{"compound": "δ′-LiAl3(110)", "system": "top layer half a plane of Al, then LiAl", "method": "DFT-r2SCAN", "vertical relaxation of surface aluminum (negative towards the centre of the slab) [Å]": -0.18}
{"compound": "cubic NiCoCr4S8(100)", "space_group": "F-43m", "system": "top layer Cr2S4, then Co, Cr2S4 and Ni, from the bulk band edges", "method": "DFT-r2SCAN", "electron affinity χ [eV]": 5.73}
{"compound": "Ge2ON2", "space_group": "Cmc21", "system": "F on O's site", "method": "r2SCAN with HSE06 band edges", "(+/−) thermodynamic transition level above the valence band edge [eV]": 3.04, "(+/−) thermodynamic transition level below the conduction band edge [eV]": 1.39}
{"compound": "orthorhombic Ba2LaAlSe5(100)", "space_group": "Cmc2_1", "system": "top layer Ba2LaAlSe5, then Ba2LaAlSe5, from the bulk band edges", "method": "DFT-HSE06", "electron affinity χ [eV]": 2.80}
{"compound": "tetragonal Ba5Hf4S13(102)", "space_group": "I4/mmm", "system": "top layer BaS, then HfS2, from the bulk band edges", "method": "r2SCAN+rVV10", "ionization potential (IP) [eV]": 4.92}
{"compound": "orthorhombic Tm2Pt", "space_group": "Pnma", "system": "Pt–Tm antisite pair, charge: 0", "method": "DFT-r2SCAN", "close anti-site pair energy [eV]": 3.19}
{"compound": "RbTi2Br9", "space_group": "P2/c", "system": "Al on Ti's site", "method": "r2SCAN+rVV10 with HSE06 band edges", "remark": "further charges may be stable", "spectral width of the emission at T = 300 K (e⁻ capture, initial q = 0) [eV]": 0.47}
{"compound": "orthorhombic Ba4SeS3", "space_group": "Cmmm", "system": "F atom occupying a S lattice site, Wyckoff site 4e at 0.25, 0.25, 0, growth conditions giving the lowest defect formation energy", "method": "r2SCAN+rVV10 with HSE06 band edges", "remark": "further charges may be stable", "defect formation enthalpy with the Fermi energy at midgap [eV]": -0.59}
{"compound": "anatase TiO2", "space_group": "I41/amd", "system": "interstitial Mn", "method": "r2SCAN with HSE06 band edges", "remark": "further charges may be stable", "no-phonon line energy for electron trapping by the defect in charge state +4 [eV]": 2.01, "Franck–Condon shift for electron capture at charge +4 [eV]": 1.16, "mean phonon energy of the q → q − 1 electron-capture transition with q = +4 [meV]": 66, "lower bound on the Huang–Rhys factor S for electron capture in charge state +4": 17.5, "configuration-coordinate crossing-point barrier for electron capture by the +4 charge state [eV]": 0.16, "emission peak energy for radiative electron capture in charge state +4 [eV]": 0.86}
{"compound": "L10 CuAu(001)", "space_group": "P4/mmm", "system": "top layer Au, then Cu", "method": "DFT-r2SCAN", "vacuum work function [eV]": 4.91}
{"compound": "beta-Si3N4", "system": "B atom occupying a Si lattice site neighboring a B atom occupying a Si lattice site", "method": "DFT-HSE06", "E_bind (energy cost of separating the pair) for B(Si)⁻ + B(Si)⁰ → (B(Si)–B(Si))⁻ [eV]": 0.36, "E_bind (energy cost of separating the pair) for B(Si)⁻ + B(Si)⁻ → (B(Si)–B(Si))²⁻ [eV]": -0.75}
{"compound": "monoclinic KAu(SO4)2(100)", "space_group": "C2/c", "system": "top layer O, then S, O and O, from the bulk band edges", "method": "DFT-HSE06", "electron affinity χ [eV]": 7.06}